DFT results

1. Pd₁₃Au₃ (Amm2), lithium substitutional on palladium (site 1 of 7), 1 in 26: r²SCAN unit-cell edge length a 7.797 angstrom, lattice parameter b 7.969 angstrom, c-axis lattice parameter 7.896 angstrom, doped-site bond distance d_avg, averaged over the 12 nearest neighbours 2.749 angstrom, ΔV/V (per-atom volumes) -0.549 %
2. NiCuAl₄ (P3̄m1): MACE-MPA-0 (machine-learned potential) average volume per atom 14.3 Å^3/atom
3. MgAgZn₂Se₄ (I4̄2m), neutral argon at an interstitial site, 32-atom cell: r²SCAN (remark: doubtful: the cells may differ in a second way, such as a distortion that only some of them made, so their differences needn't come from the stated change) density of states within about 0.4 eV of the Fermi energy 0.347 states/eV per atom
4. (010) Ag₅Sn surface (Cmmm), 18.1 Å film: HSE06 (remark: doubtful: it includes the strain energy of another functional's geometry) E_surf 0.89 J m-2
5. CdHg₂STe₂ (C2), neutral cadmium on the sulfur site, 24-atom cell, from the pure elements: r²SCAN defect formation energy 1.54 eV
6. Y3TaPd12 (P4/mmm), neutral Y-on-Pd antisite (site 4 of 5), 32-atom cell: r²SCAN density of states within about 0.4 eV of the Fermi energy 0.277 states/eV per atom
7. Rb₅CoTeO₂ (P4/mmm), barium substitutional on rubidium (10-fold site), 1 in 20: r²SCAN unit-cell edge length a 5.702 angstrom, c-axis lattice parameter 9.065 angstrom, doped-site bond distance d_avg, averaged over the 2 nearest neighbours 2.596 angstrom, ΔV/V (per-atom volumes) -0.502 %
8. CN (Pnnm), beryllium substitutional on nitrogen, 1 in 16: PET-OMat-S+D3(BJ) (machine-learned potential) substitution energy 2.39 eV